Computed values

When ErNi2B2 in C2/c is calculated with r2SCAN meta-GGA, the number of electrons in occupied 5d states per Er atom is 2.1, the Er 5d-band center vs. EF (occupied states) is -3.27 eV, the number of electrons in occupied 3d states per Ni atom is 8.7, the Ni 3d-band center vs. EF (occupied states) is -2.79 eV, the number of electrons in occupied 2p states per B atom is 2.7 and the B 2p-band center vs. EF (occupied states) is -4.24 eV.

We ran r2SCAN+rVV10 on C5H10N2O8Zn in P-1, triclinic and found that its Vzz at the Zn nucleus is 2.76 ×10²¹ V/m², its asymmetry parameter of the electric field gradient at Zn is 0.54, its unsigned quadrupole coupling constant (QCC) of Zn is 8.14 MHz and its highest ν_NQR(Zn) is 2.32 MHz.

We ran r2SCAN+rVV10 on Tc2AmO8 in P-3m1, trigonal and found that its mean atomic volume is 15.4 Å³/atom.

We ran r2SCAN meta-GGA on CuCoHf2 in Fm-3m, cubic and found that its E_f is -0.24 eV/atom.

We ran r2SCAN meta-GGA on Pt2Pd3Mo2 in C2/m, monoclinic and found that its interband contribution to ε2 at 0.5 eV is 127, its interband contribution to ε2 at 0.75 eV is 85, its interband contribution to ε2 at 1 eV is 68, its interband contribution to ε2 at 1.25 eV is 60, its interband contribution to ε2 at 1.5 eV is 49 and its interband contribution to ε2 at 2 eV is 36.

When Cu2Cs3I5 in Pnma, orthorhombic is calculated with r2SCAN+rVV10 shifted to the HSE06 gap, the n∞ is 1.90, the electronic contribution to the dielectric constant is 3.59, the refractive index at a wavelength of 589 nm is 1.95, the long-wavelength birefringence is 0.035, the birefringence Δn at 589 nm is 0.041 and the Abbe number (νd) is 23.

When GaCu6Si in Pmm2, orthorhombic is calculated with r2SCAN meta-GGA, the mean atomic volume is 11.9 Å³/atom.

When InRh4Sc3 in R-3m, rhombohedral is calculated with r2SCAN meta-GGA, the shear modulus is 69.5 GPa, the Young's modulus is 182 GPa, the Poisson's ratio is 0.31, the calculated density is 8.36 g/cm^3, the bulk modulus under hydrostatic loading is 157 GPa and the Ranganathan–Ostoja-Starzewski anisotropy index is 0.03.